Calculated properties

crystal & space group & case & functional & N(E) within ~0.4 eV of E_F [states/eV per atom] \\
\hline
tetragonal WPt6In & P4/mmm & Cd incorporated on the In sublattice, 1 in every 4 substituted & DFT (r2SCAN) & 0.580 \\